First-principles data

formula	space group	theory	lattice constant a [Å]	lattice constant c [Å]
TiTa₂Nb₃Ru₆	No. 107	r2SCAN	4.328	20.08